Relaxed structures from a DFT study of these cases:
- a Si dangling bond (backed by three N) with As in place of the Si near the interface of Si3N4 on the polar faces of Al0.25Ga0.75N
- a Si dangling bond (backed by three N) near the interface of Si3N4 on the polar faces of Al0.25Ga0.75N

They can include metastable forms and reference structures, such as a clean host or a free molecule. Learned potentials proposed many of the starting structures, and made any amorphous part.

A periodic cell (Al20AsGa55H20N146Si49, charge -2), relaxed in r2SCAN:
291
Lattice="11.4786 0 0 -0.4415 11.4701 0 -0.3003 -0.2072 23.7841" pbc="T T T"
H 7.301 10.431 0.04
N 10.155 1.28 0.543
N 0.04 6.654 0.534
N 9.237 4.363 0.639
N 3.918 2.749 0.83
N 10.556 9.728 0.832
N 4.298 11.103 0.791
N 7.004 1.991 0.855
N 6.079 5.088 0.907
N 8.32 7.384 0.919
N 5.246 8.098 0.94
N 2.117 8.931 0.859
N 1.638 0.463 0.971
N 0.938 3.581 0.969
N 7.469 10.453 1.035
N 3.106 5.852 1.062
Al 0.398 1.738 1.344
Ga 8.756 2.501 1.262
Ga 10.139 7.888 1.321
Al 9.242 11.041 1.312
Ga 6.526 0.303 1.446
Ga 3.375 0.951 1.42
Ga 5.747 3.263 1.373
Ga 11 4.862 1.388
Ga 7.862 5.549 1.35
Al 4.792 6.315 1.449
Ga 1.78 7.079 1.389
Al 0.837 10.232 1.417
Ga 2.705 4.118 1.548
Ga 7 8.652 1.531
Ga 3.899 9.361 1.51
N 9.23 10.968 3.25
N 0.361 1.789 3.288
N 8.795 2.544 3.294
N 10.98 4.869 3.317
N 7.859 5.57 3.344
N 10.111 7.875 3.293
N 0.86 10.111 3.334
N 6.525 0.224 3.402
N 3.497 0.989 3.388
N 5.677 3.345 3.384
N 4.833 6.38 3.414
N 1.727 7.15 3.399
N 3.891 9.353 3.442
N 2.621 4.081 3.486
N 6.956 8.641 3.455
Ga 1.688 0.484 3.903
Ga 10.102 1.274 3.944
Ga 7.002 2.043 3.924
Ga 9.209 4.318 3.945
Al 6.108 5.093 3.938
Al 3.061 5.874 3.92
Ga 8.335 7.355 3.949
Ga 10.544 9.679 3.924
Ga 3.94 2.775 4.012
Ga 0.825 3.549 3.961
Ga -0.036 6.634 3.988
Al 5.223 8.114 4.017
Al 2.132 8.889 4.002
Ga 7.461 10.457 3.966
Ga 4.339 11.173 4.037
N 1.691 0.487 5.896
N 10.098 1.25 5.91
N 6.987 1.979 5.917
N 0.774 3.571 5.932
N 9.254 4.326 5.913
N 6.111 5.072 5.853
N 2.994 5.88 5.866
N 8.333 7.386 5.908
N 5.19 8.166 5.906
N 2.156 8.883 5.91
N 10.532 9.676 5.887
N 7.42 10.48 5.932
N 3.9 2.771 5.96
N -0.039 6.583 5.951
N 4.362 11.155 5.999
Al 6.543 0.238 6.527
Ga 8.758 2.524 6.505
Ga 5.676 3.289 6.525
Ga 2.57 4.081 6.511
Al 10.978 4.826 6.521
Ga 7.872 5.583 6.485
Ga 4.776 6.346 6.5
Al 1.712 7.123 6.489
Ga 10.105 7.897 6.524
Ga 6.977 8.667 6.497
Al 3.886 9.393 6.523
Ga 0.823 10.175 6.545
Ga 9.207 10.941 6.54
Ga 3.447 0.987 6.565
Ga 0.383 1.765 6.553
N 6.523 0.234 8.439
N 10.978 4.813 8.424
N 7.814 5.576 8.432
N 1.706 7.122 8.385
N 6.933 8.645 8.45
N 3.904 9.35 8.418
N 3.406 1.021 8.534
N 0.405 1.722 8.535
N 8.746 2.522 8.458
N 5.621 3.306 8.494
N 2.597 4.03 8.486
N 4.815 6.337 8.475
N 10.089 7.933 8.475
N 0.829 10.215 8.528
N 9.199 10.934 8.5
Ga 9.183 4.332 9.023
Al 6.093 5.054 9.041
Ga -0.058 6.626 9.024
Ga 8.299 7.379 9.012
Al 5.207 8.111 9.021
Ga 10.073 1.256 9.105
Ga 6.967 2.019 9.085
Al 3.885 2.78 9.092
Ga 0.828 3.539 9.126
Ga 3.005 5.839 9.078
Ga 2.135 8.881 9.112
Ga 7.414 10.426 9.08
Ga 4.294 11.155 9.059
Al 1.703 0.475 9.168
Ga 10.543 9.711 9.19
N 6.103 5.019 10.937
N -0.051 6.661 10.949
N 8.317 7.396 10.925
N 5.184 8.109 10.91
N 3.879 2.784 10.995
N 9.166 4.327 10.951
N 2.932 5.865 11.028
N 7.408 10.423 11.045
N 4.237 11.066 11
N 1.665 0.472 11.095
N 10.045 1.31 11.055
N 7.016 1.995 11.062
N 0.789 3.512 11.132
N 2.148 8.826 11.084
N 10.531 9.769 11.216
Ga 10.937 4.885 11.522
Ga 4.754 6.292 11.538
Ga 6.441 0.18 11.583
Al 0.328 1.722 11.647
Al 8.761 2.592 11.575
Ga 5.646 3.246 11.625
Ga 7.832 5.634 11.578
Ga 10.065 7.917 11.614
Ga 6.955 8.609 11.564
Al 3.899 9.286 11.603
Ga 3.455 0.988 11.7
Al 1.633 7.089 11.676
Ga 2.576 4.078 11.767
Ga 9.104 11.04 11.758
Ga 0.912 10.138 11.875
H 0.204 1.503 13.224
H 3.71 1.141 13.28
N 6.059 0.002 13.408
N 8.913 2.95 13.386
N 10.745 5.216 13.446
N 4.965 6.129 13.43
N 6.934 8.285 13.448
N 8.026 5.769 13.496
N 1.328 7.172 13.544
N 9.933 7.828 13.508
N 4.002 8.713 13.544
N 2.91 4.299 13.635
N 5.535 3.152 13.71
N 8.985 0.001 13.8
N 1.505 9.854 13.816
H 6.504 3.398 13.943
H -0.06 4.55 13.86
Si 9.106 4.574 13.934
Si 8.338 7.412 14.022
Si 5.433 7.635 14.036
H 4.204 9.642 13.951
Si -0.275 6.851 14.13
Si 4.512 4.677 14.187
H 0.413 2.644 14.256
Si 2.318 8.366 14.309
Si 5.544 1.332 14.434
H 9.283 10.977 14.359
Si 6.914 11.174 14.481
Si 8.791 1.721 14.559
N 0.512 3.393 14.956
N 7.214 1.38 15.127
Si 2.133 3.907 15.099
Si 0.821 10.601 15.127
N 1.461 0.802 15.405
N 10.589 10.656 15.537
N 9.176 4.327 15.602
N 4.595 0.439 15.732
N 3.315 2.73 15.66
N 5.61 7.658 15.742
N 8.39 7.807 15.736
N 10.041 1.845 15.782
N 6.542 10.155 15.77
N 4.66 4.849 15.907
N 11.011 6.765 15.882
Si 10.595 3.461 15.989
N 2.719 8.07 15.978
Si 2.975 1.181 16.146
Si -0.159 0.805 16.154
H 8.993 5.095 16.236
N 1.911 5.266 16.219
Si 6.967 8.564 16.312
Si 4.28 7.934 16.727
Si 4.499 3.351 16.778
Si 9.702 7.513 16.811
N 1.18 10.004 16.759
Si 5.212 10.843 16.761
H 6.396 2.058 16.872
Si 3.405 5.399 17.046
Si 0.48 5.777 16.999
Si -0.474 10.181 17.16
N 4.162 9.58 17.346
N -0.381 4.153 17.443
N 5.631 2.338 17.484
Si 2.434 9.177 17.457
N 2.579 1.354 17.802
H 6.771 5.82 17.761
N 10.196 8.894 17.805
N -0.239 0.327 17.865
N 3.946 6.738 17.921
N 6.745 0.079 18.017
N 3.462 3.992 17.992
N 9.303 6.345 18.008
N 7.012 8.738 18.015
H 8.961 2.054 18.14
H 2.029 0.622 18.224
N 0.523 6.792 18.413
Si 2.782 2.72 18.835
Si 7.82 5.793 18.791
Si 7.281 10.335 18.755
Si 10.155 3.93 18.881
Si 5.712 1.247 18.954
N 9.441 2.131 19.048
N 8.477 4.293 19.246
Si 10.52 6.489 19.246
N 2.036 8.894 19.193
Si 10.335 0.618 19.339
N 8.918 10.642 19.372
Si 10.04 9.27 19.525
Si 6.462 8.071 19.595
Si 4.178 6.296 19.677
N 4.106 2.237 19.834
Si 1.518 7.324 19.787
N 4.452 11.279 19.795
N 1.467 3.069 19.9
N -0.45 4.956 19.933
N 5.221 5.029 19.955
N 6.509 2.336 20.051
N 2.471 5.933 20.076
N 7.453 6.804 20.141
N 4.827 7.938 20.093
Si 8.055 2.911 20.178
N 9.857 7.742 20.199
N 6.626 9.696 20.203
N 2.143 0.376 20.413
N -0.083 9.941 20.438
Si 5.176 3.471 20.54
Si 1.236 4.702 20.511
Si 1.689 10.109 20.469
Si 3.812 0.745 20.665
Si 4.731 9.676 20.675
N 10.953 1.057 20.948
Si 1.14 1.667 20.973
H -0.461 10.714 20.997
Si 8.655 7.266 21.352
N 0.654 7.417 21.414
H 0.084 8.258 21.394
N 3.075 9.849 21.583
N 8.47 2.857 21.8
Si 7.253 10.008 21.81
N 8.393 0.152 22.059
N 4.666 3.583 22.188
N 0.965 4.924 22.231
N 9.573 5.893 22.167
N 8.174 8.634 22.212
H 7.568 0.71 22.304
N 4.163 0.926 22.323
Si 9.684 1.52 22.303
N 5.498 10.064 22.28
N 1.853 2.317 22.428
Si -0.131 6.229 22.502
N 10.632 3.055 22.598
Si 9.266 4.163 22.643
As 5.64 5.227 22.657
Si 4.047 10.801 22.821
Si 3.595 2.443 22.876
Si 0.711 3.433 23.029
H 1.904 8.705 23.621
H 10.207 9.505 23.591
H 7.959 7.374 23.693
H 4.958 7.891 23.698

A periodic cell (Al20AsGa55H20N146Si49, charge +1, net moment 1 μB), relaxed in HSE06:
291
Lattice="11.4786 0 0 -0.4415 11.4701 0 -0.3003 -0.2072 23.7841" pbc="T T T"
H 7.26 10.337 0.023
N 10.206 1.191 0.467
N 0.076 6.606 0.516
N 9.16 4.403 0.626
N 6.975 2.002 0.777
N 3.789 2.67 0.843
N 0.768 3.532 0.843
N 5.881 5.106 0.781
N 3.266 5.739 0.77
N 2.152 8.884 0.824
N 10.563 9.662 0.814
N 4.305 11.083 0.777
N 8.289 7.381 0.876
N 1.64 0.39 0.966
N 5.239 8.056 0.987
N 7.466 10.436 1.005
Ga 8.733 2.5 1.226
Ga 5.663 3.221 1.341
Ga 7.749 5.571 1.292
Ga 1.82 7.038 1.295
Ga 10.133 7.839 1.314
Al 9.255 10.964 1.311
Ga 6.536 0.297 1.427
Al 0.41 1.661 1.353
Ga 10.932 4.86 1.386
Al 0.835 10.164 1.421
Ga 3.358 0.857 1.478
Ga 2.58 4.044 1.475
Ga 3.906 9.361 1.525
Ga 7.007 8.651 1.562
Al 4.799 6.344 1.683
N 8.788 2.512 3.23
N 9.231 10.932 3.227
N 0.364 1.751 3.265
N 5.65 3.324 3.328
N 10.955 4.84 3.291
N 7.79 5.543 3.273
N 1.778 7.073 3.287
N 10.105 7.826 3.27
N 0.863 10.052 3.323
N 6.525 0.208 3.37
N 3.487 0.953 3.405
N 2.579 4.086 3.39
N 3.899 9.331 3.439
N 4.785 6.347 3.497
N 6.949 8.614 3.463
Ga 1.679 0.431 3.928
Ga 10.095 1.243 3.933
Ga 6.992 2.02 3.919
Ga 9.175 4.295 3.914
Ga 10.542 9.636 3.926
Ga 3.909 2.756 3.992
Ga 0.792 3.516 3.96
Al 6.095 5.038 3.983
Al 3.02 5.822 4.019
Ga -0.025 6.598 3.961
Ga 8.325 7.318 3.953
Al 2.145 8.839 3.989
Ga 7.458 10.442 3.976
Al 5.221 8.116 4.07
Ga 4.349 11.154 4.059
N 1.692 0.453 5.892
N 10.095 1.228 5.882
N 6.984 1.96 5.89
N 3.89 2.754 5.926
N 0.777 3.541 5.907
N 9.247 4.304 5.869
N 6.11 5.039 5.859
N 2.988 5.839 5.894
N -0.019 6.559 5.91
N 8.336 7.35 5.891
N 5.196 8.137 5.927
N 2.164 8.836 5.888
N 10.533 9.646 5.872
N 7.424 10.457 5.921
N 4.369 11.13 5.996
Al 6.551 0.215 6.539
Ga 8.76 2.502 6.503
Ga 5.669 3.255 6.541
Ga 2.562 4.038 6.548
Al 10.98 4.801 6.506
Ga 7.877 5.555 6.501
Ga 4.782 6.319 6.534
Al 1.714 7.096 6.519
Ga 10.112 7.867 6.521
Ga 6.99 8.645 6.515
Al 3.89 9.367 6.541
Ga 0.829 10.137 6.548
Ga 9.213 10.918 6.543
Ga 3.45 0.964 6.571
Ga 0.381 1.734 6.556
N 6.54 0.217 8.438
N 8.759 2.503 8.444
N 10.993 4.791 8.403
N 7.829 5.553 8.431
N 1.724 7.097 8.394
N 3.92 9.33 8.423
N 3.424 1.002 8.527
N 0.417 1.701 8.521
N 5.632 3.283 8.492
N 2.611 4.004 8.494
N 4.83 6.314 8.483
N 10.107 7.907 8.461
N 6.952 8.627 8.452
N 0.847 10.188 8.515
N 9.214 10.914 8.491
Ga 9.202 4.31 9.027
Ga -0.043 6.601 9.03
Ga 8.318 7.358 9.02
Al 5.226 8.091 9.035
Ga 10.088 1.236 9.107
Ga 6.985 2 9.096
Al 3.9 2.756 9.115
Ga 0.84 3.515 9.135
Al 6.11 5.031 9.059
Ga 3.023 5.814 9.101
Ga 2.153 8.86 9.122
Ga 7.43 10.411 9.091
Ga 4.314 11.136 9.075
Al 1.717 0.453 9.167
Ga 10.56 9.691 9.189
N 9.2 4.315 10.948
N 6.132 5 10.95
N -0.016 6.643 10.949
N 8.347 7.383 10.925
N 5.216 8.086 10.921
N 10.071 1.297 11.048
N 3.908 2.764 11.009
N 2.97 5.842 11.043
N 4.27 11.05 11.013
N 1.688 0.451 11.085
N 7.043 1.982 11.064
N 0.823 3.497 11.128
N 2.181 8.809 11.082
N 7.433 10.414 11.052
N 10.559 9.755 11.206
Ga 10.972 4.866 11.527
Ga 6.469 0.171 11.605
Al 0.356 1.707 11.646
Al 8.791 2.581 11.576
Ga 5.674 3.229 11.636
Ga 7.865 5.622 11.583
Ga 4.788 6.273 11.565
Ga 10.101 7.902 11.605
Ga 6.987 8.598 11.568
Al 3.931 9.266 11.606
Ga 3.474 0.965 11.714
Al 1.673 7.073 11.677
Ga 2.611 4.058 11.787
Ga 9.134 11.029 11.755
Ga 0.944 10.119 11.868
H 0.241 1.502 13.225
H 3.685 1.115 13.293
N 6.105 0.038 13.441
N 8.951 2.951 13.38
N 10.804 5.204 13.45
N 8.084 5.774 13.496
N 5.02 6.109 13.461
N 1.397 7.16 13.548
N 9.994 7.817 13.497
N 6.983 8.286 13.456
N 4.061 8.692 13.557
N 5.586 3.145 13.742
N 2.966 4.28 13.663
N 9.027 0.01 13.809
N 1.58 9.837 13.816
H 6.557 3.402 13.948
H -0.008 4.54 13.871
Si 9.16 4.572 13.924
H 4.266 9.626 13.947
Si 8.398 7.417 14.008
Si 5.493 7.621 14.045
Si -0.209 6.844 14.11
Si 4.564 4.658 14.222
H 0.471 2.654 14.296
Si 2.387 8.351 14.314
H 9.327 10.989 14.359
Si 5.636 1.37 14.476
Si 6.967 11.203 14.503
Si 8.855 1.733 14.565
N 0.573 3.394 14.999
Si 2.19 3.91 15.126
Si 0.913 10.615 15.111
N 7.283 1.401 15.167
N 1.545 0.816 15.387
N 10.688 10.662 15.527
N 9.219 4.323 15.59
N 3.388 2.758 15.724
N 8.468 7.869 15.716
N 4.682 0.502 15.791
N 10.116 1.845 15.76
N 5.692 7.672 15.756
N 6.602 10.202 15.815
N -0.374 6.797 15.862
Si 10.633 3.465 16.007
N 4.713 4.851 15.957
N 2.812 8.056 16.01
Si -0.083 0.818 16.129
Si 3.042 1.194 16.15
H 9.063 5.115 16.196
N 1.953 5.258 16.254
Si 7.038 8.604 16.296
Si 9.82 7.599 16.734
Si 4.377 7.947 16.748
N 1.292 10.036 16.752
Si 5.277 10.89 16.8
Si 4.552 3.365 16.856
H 6.448 2.093 17.003
Si 0.495 5.751 16.997
Si 3.443 5.407 17.056
Si -0.358 10.211 17.146
Si 2.515 9.173 17.445
N 4.243 9.591 17.384
N 11.074 4.215 17.456
N 5.707 2.402 17.636
H 6.789 6.14 17.657
N 2.609 1.358 17.798
N 10.315 8.921 17.784
N -0.143 0.324 17.857
N 9.415 6.447 17.925
N 4.053 6.716 17.956
N 7.073 8.778 18.015
N 6.81 0.147 18.078
N 3.506 4.025 18.074
H 2.017 0.637 18.18
H 8.744 2.126 18.447
N 0.606 6.728 18.448
Si 7.926 6.019 18.583
Si 7.345 10.374 18.744
Si 2.723 2.727 18.805
Si 10.016 3.894 18.853
N 9.62 2.208 18.957
N 8.292 4.416 19.03
Si 5.833 1.312 19.07
Si 10.338 0.684 19.25
Si 10.565 6.501 19.219
N 2.111 8.844 19.187
N 8.966 10.668 19.343
Si 10.108 9.297 19.477
Si 6.505 8.117 19.571
Si 4.264 6.288 19.669
Si 1.602 7.266 19.779
N 4.977 -0.098 19.854
N 3.937 2.262 19.927
N 1.37 3.019 19.863
N 10.9 4.948 19.924
N 5.395 4.933 20.093
N 2.559 5.865 20.139
N 7.509 6.837 20.082
N 4.898 7.92 20.137
Si 7.092 4.086 20.202
N 9.904 7.77 20.162
N 6.638 9.741 20.186
N 6.381 2.527 20.331
N 2.14 0.315 20.358
N -0.027 9.881 20.443
Si 1.717 10.053 20.428
Si 1.118 4.646 20.45
Si 3.769 0.723 20.656
Si 4.873 3.415 20.719
Si 4.782 9.719 20.669
Si 1.095 1.57 20.885
N 10.962 0.921 20.961
H -0.39 10.694 20.951
Si 8.702 7.363 21.304
N 0.702 7.354 21.4
H 0.149 8.21 21.354
N 3.127 9.866 21.544
N 7.573 4.291 21.837
Si 7.261 10.07 21.777
N 8.379 0.252 22.033
N 0.793 4.803 22.178
N 9.571 6.033 22.215
N 8.194 8.714 22.178
N 4.057 0.936 22.337
N 4.094 3.676 22.262
N 5.528 10.129 22.277
H 7.581 0.798 22.374
Si 9.826 1.221 22.368
N 1.563 2.184 22.429
N 10.168 2.995 22.392
Si -0.15 6.225 22.474
Si 9.065 4.37 22.639
Si 4.045 10.812 22.809
Si 3.257 2.3 22.929
Si 0.362 3.323 22.9
As 4.362 5.302 23.04
H 1.937 8.722 23.589
H 10.216 9.444 23.575
H 7.943 7.416 23.661
H 4.96 7.865 23.751

A periodic cell (Al20AsGa55H20N146Si49), relaxed in HSE06:
291
Lattice="11.4786 0 0 -0.4415 11.4701 0 -0.3003 -0.2072 23.7841" pbc="T T T"
H 7.287 10.325 0.022
N 10.2 1.204 0.474
N 0.043 6.635 0.536
N 9.173 4.414 0.674
N 6.993 1.981 0.799
N 3.83 2.719 0.83
N 0.754 3.528 0.837
N 6.07 5.044 0.802
N 2.124 8.905 0.85
N 10.563 9.685 0.829
N 4.306 11.081 0.771
N 8.305 7.377 0.918
N 5.242 8.047 0.924
N 1.638 0.42 0.961
N 3.104 5.815 0.961
N 7.47 10.425 1.008
Ga 8.743 2.504 1.239
Ga 10.141 7.861 1.334
Al 9.251 10.974 1.319
Ga 6.538 0.28 1.426
Ga 3.364 0.898 1.438
Al 0.406 1.683 1.357
Ga 5.692 3.202 1.374
Ga 10.951 4.876 1.393
Ga 7.832 5.576 1.44
Ga 1.787 7.056 1.378
Al 0.838 10.194 1.427
Ga 2.581 4.102 1.458
Al 4.753 6.284 1.495
Ga 6.989 8.636 1.548
Ga 3.899 9.338 1.501
N 9.227 10.941 3.237
N 0.358 1.76 3.273
N 8.792 2.52 3.251
N 5.661 3.325 3.349
N 10.964 4.851 3.307
N 10.102 7.845 3.294
N 0.861 10.079 3.333
N 6.527 0.208 3.373
N 3.494 0.96 3.384
N 2.576 4.061 3.405
N 7.826 5.552 3.366
N 4.82 6.337 3.398
N 1.733 7.116 3.375
N 3.897 9.327 3.425
N 6.948 8.617 3.455
Ga 1.687 0.451 3.917
Ga 10.097 1.247 3.941
Ga 6.996 2.019 3.923
Ga 9.203 4.29 3.95
Al 3.036 5.833 3.933
Ga 10.546 9.651 3.933
Ga 3.906 2.76 3.986
Ga 0.803 3.525 3.964
Al 6.089 5.056 3.975
Ga -0.035 6.611 3.994
Ga 8.331 7.345 3.979
Al 5.216 8.088 4.024
Al 2.138 8.858 4.001
Ga 7.454 10.439 3.971
Ga 4.345 11.149 4.038
N 1.694 0.463 5.891
N 10.097 1.229 5.894
N 6.988 1.96 5.899
N 3.895 2.753 5.929
N 0.775 3.546 5.919
N 9.252 4.302 5.9
N 6.108 5.044 5.861
N 2.997 5.845 5.856
N -0.032 6.561 5.943
N 8.335 7.362 5.915
N 5.193 8.133 5.901
N 2.164 8.854 5.902
N 10.535 9.653 5.883
N 7.423 10.457 5.923
N 4.369 11.132 5.988
Al 6.548 0.216 6.532
Ga 8.761 2.5 6.511
Ga 5.669 3.259 6.532
Ga 2.569 4.051 6.523
Al 10.983 4.803 6.524
Ga 7.874 5.559 6.498
Ga 4.775 6.321 6.516
Al 1.721 7.096 6.495
Ga 10.113 7.875 6.535
Ga 6.977 8.647 6.508
Al 3.894 9.368 6.527
Ga 0.831 10.149 6.548
Ga 9.211 10.919 6.544
Ga 3.453 0.967 6.563
Ga 0.385 1.739 6.556
N 6.538 0.216 8.436
N 10.992 4.79 8.419
N 7.828 5.553 8.434
N 1.726 7.096 8.383
N 3.922 9.329 8.416
N 3.424 1.001 8.525
N 0.417 1.701 8.527
N 8.758 2.502 8.454
N 5.632 3.284 8.491
N 2.611 4.007 8.483
N 4.827 6.315 8.476
N 10.106 7.911 8.476
N 6.947 8.626 8.451
N 0.846 10.191 8.521
N 9.212 10.915 8.495
Ga 9.199 4.31 9.028
Ga -0.039 6.603 9.026
Ga 8.314 7.359 9.017
Al 5.223 8.089 9.03
Ga 10.088 1.236 9.108
Ga 6.981 1.999 9.091
Al 3.898 2.758 9.102
Ga 0.843 3.515 9.13
Al 6.107 5.032 9.051
Ga 3.022 5.815 9.09
Ga 2.154 8.858 9.11
Ga 7.427 10.409 9.086
Ga 4.311 11.134 9.065
Al 1.718 0.454 9.166
Ga 10.559 9.693 9.191
N 6.128 4.999 10.945
N -0.019 6.64 10.95
N 8.343 7.379 10.925
N 5.212 8.083 10.917
N 3.903 2.764 11.002
N 9.195 4.311 10.952
N 2.964 5.841 11.037
N 7.431 10.409 11.049
N 4.266 11.046 11.005
N 1.687 0.45 11.089
N 10.068 1.294 11.051
N 7.038 1.979 11.062
N 0.82 3.496 11.127
N 2.178 8.805 11.077
N 10.557 9.753 11.21
Ga 10.968 4.864 11.525
Ga 6.465 0.166 11.593
Al 0.353 1.707 11.645
Al 8.786 2.577 11.577
Ga 5.669 3.227 11.628
Ga 7.861 5.617 11.582
Ga 4.783 6.27 11.557
Ga 10.097 7.898 11.604
Ga 6.983 8.594 11.565
Al 3.926 9.263 11.601
Ga 3.476 0.965 11.704
Al 1.668 7.07 11.675
Ga 2.604 4.057 11.78
Ga 9.131 11.026 11.754
Ga 0.942 10.116 11.865
H 0.236 1.506 13.223
H 3.71 1.119 13.287
N 6.097 0.022 13.426
N 8.942 2.943 13.383
N 10.796 5.196 13.452
N 8.076 5.764 13.496
N 5.01 6.1 13.454
N 1.387 7.153 13.547
N 9.986 7.809 13.496
N 6.976 8.273 13.452
N 4.054 8.684 13.554
N 5.572 3.136 13.732
N 2.95 4.277 13.657
N 9.021 0.003 13.808
N 1.571 9.829 13.813
H 6.542 3.39 13.944
H -0.018 4.531 13.875
Si 9.153 4.562 13.929
H 4.259 9.616 13.945
Si 8.391 7.406 14.007
Si 5.485 7.61 14.041
Si -0.219 6.837 14.114
Si 4.55 4.649 14.213
H 0.453 2.647 14.302
Si 2.379 8.343 14.313
H 9.318 10.981 14.359
Si 5.611 1.351 14.455
Si 6.956 11.193 14.489
Si 8.843 1.725 14.567
N 0.557 3.388 15.005
Si 2.175 3.905 15.122
Si 0.897 10.602 15.108
N 7.264 1.388 15.152
N 1.527 0.803 15.376
N 10.673 10.651 15.529
N 9.208 4.315 15.595
N 3.37 2.744 15.705
N 8.459 7.851 15.715
N 4.66 0.474 15.768
N 10.103 1.838 15.765
N 5.685 7.654 15.752
N 6.587 10.179 15.788
N 4.7 4.837 15.945
N -0.389 6.787 15.866
Si 10.621 3.458 16.021
N 2.804 8.046 16.005
Si -0.095 0.807 16.134
Si 3.024 1.182 16.139
H 9.045 5.104 16.204
N 1.944 5.253 16.251
Si 7.031 8.589 16.29
Si 9.803 7.58 16.747
Si 4.369 7.932 16.743
N 1.281 10.021 16.746
Si 4.533 3.346 16.838
Si 5.267 10.867 16.775
H 6.416 2.059 16.927
Si 0.49 5.751 17.004
Si 3.437 5.396 17.052
Si -0.369 10.198 17.148
Si 2.506 9.162 17.444
N 4.238 9.577 17.373
N 11.071 4.213 17.464
N 5.686 2.361 17.577
H 6.808 6.056 17.698
N 2.58 1.36 17.781
N 10.296 8.914 17.786
N -0.146 0.312 17.858
N 9.402 6.43 17.943
N 4.051 6.705 17.948
N 6.833 0.121 18.033
N 7.076 8.77 18.006
N 3.498 4.01 18.06
H 2.014 0.628 18.18
N 0.604 6.746 18.439
H 8.756 2.141 18.503
Si 7.93 5.992 18.649
Si 7.36 10.363 18.731
Si 2.68 2.729 18.793
Si 10.064 3.891 18.898
Si 5.885 1.28 19.008
N 9.654 2.209 18.973
N 8.357 4.423 19.176
Si 10.569 6.512 19.227
N 2.109 8.847 19.183
Si 10.363 0.683 19.273
N 8.972 10.673 19.35
Si 10.105 9.298 19.485
Si 6.503 8.123 19.569
Si 4.27 6.28 19.665
N 4.976 -0.079 19.812
N 1.321 3.033 19.835
Si 1.602 7.268 19.785
N 3.847 2.273 19.945
N 10.935 4.975 19.93
N 5.425 4.907 20.037
N 2.564 5.865 20.126
N 7.502 6.861 20.101
N 4.896 7.921 20.122
N 6.403 2.475 20.223
N 9.899 7.775 20.168
N 6.64 9.751 20.172
Si 7.127 4.032 20.288
N 2.137 0.321 20.359
N -0.028 9.892 20.434
Si 1.717 10.064 20.422
Si 1.131 4.661 20.47
Si 4.902 3.357 20.606
Si 3.772 0.724 20.652
Si 4.783 9.737 20.653
Si 1.126 1.599 20.907
N 10.987 0.937 20.994
H -0.386 10.704 20.95
Si 8.697 7.373 21.319
H 0.149 8.221 21.346
N 0.699 7.365 21.398
N 3.138 9.889 21.521
Si 7.263 10.089 21.769
N 8.376 0.273 22.023
N 7.379 4.318 21.998
N 4.46 3.647 22.239
N 0.777 4.829 22.184
N 9.554 6.035 22.215
N 8.199 8.738 22.177
H 7.571 0.822 22.341
N 4.065 0.943 22.329
N 5.53 10.146 22.256
Si 9.813 1.255 22.377
N 1.657 2.288 22.4
N 10.115 3.034 22.385
Si -0.162 6.241 22.495
Si 8.963 4.407 22.683
As 5.647 5.052 22.695
Si 4.051 10.83 22.805
Si 3.406 2.408 22.897
Si 0.367 3.35 22.897
H 1.893 8.687 23.614
H 10.216 9.461 23.591
H 7.957 7.344 23.694
H 4.965 7.89 23.688
